Simulation summary

Ti5In2O2 in Imma | GGA-PBEsol | E_form: -1.3 eV per atom
L12 Al3Li, (100) surface | r²SCAN | surface formation energy: 1.0 J m-2
Ga3NiGdGe in I4mm | r²SCAN | E_form: -0.5 eV per atom
IrNi3La2 in R-3m | r²SCAN | G: 35 GPa | Young modulus: 97 GPa
SrGe3 in I4/mmm | r2SCAN+rVV10 | degree of elongation of the equilibrium particle shape: 1.17 | flatness of the Wulff construction: 1 | Wulff area fraction of the main facet family: 27 % | mean surface energy of the equilibrium morphology: 0.766 J m-2 | 5 nm particle formation energy: -0.184 eV per atom | Wulff crystal sphericity: 0.97
Cr8O21 in P-1 | r2SCAN+U | mean surface energy of the equilibrium morphology: 0.33 J m-2
Ca3In2O6 in I4/mmm, (101) surface | DD-RSH-CAM, as a correction to r2SCAN (remark: the crystal distorts in a learned potential) | E_vac − E_CBM (DD-RSH-CAM): 2.06 eV | DD-RSH-CAM ionization potential of the most stable surface: 5.66 eV
MnGdB4 in Pbam | r²SCAN | bulk modulus B0: 191 GPa
AlNiY in P-62m | r2SCAN, from the Fermi surface | ⟨ħω_p⟩: 4.02 eV
Zr2Si in I4/mcm | r²SCAN | mass density: 6.01 g cm⁻³ | energy of cohesion: 6.18 eV per atom | total density of states (TDOS) at EF: 0.439 per eV per atom [expt.: density 5.99 g/cm³ (tetragonal, theoretical density)]
TlSbP2Se6 in P21 | r2SCAN+rVV10 | mass density: 5.29 g cm⁻³ | E_compound − E_competing phases: -18 meV atom⁻¹ | energy of cohesion: 3.11 eV per atom
MoTa15Zn8N32 in P1 | r²SCAN | E_form: -1.0 eV per atom
Ni3Ge2O9H4 in P31m | r2SCAN+U+rVV10 | sliding barrier ΔE_slide: 4.65 meV/Å² | barrier height for layer gliding (at the higher-barrier gap where there are two): 4.65 meV/Å²
Cu5SrP3 in Cmcm | r²SCAN | bulk modulus B0: 109 GPa
GeSi2S6 in C2/c | r2SCAN+rVV10 | magnetic moment per atom: 0.0 μB/atom
ZnCu2SiTe2S2 in C2 | TASK | computed min. direct gap minus Eg (TASK mGGA): 0.00 eV